Q: What does RPBE at r2SCAN's lattice give for F_O-Al_Si in zircon-type hafnium silicate (defect charge 0, Cs point symmetry)?
A: The mean Al–O distance (defect Al to 3 O neighbours) is 1.700 Å and the bond length r(F–Al) in the defect centre is 1.765 Å.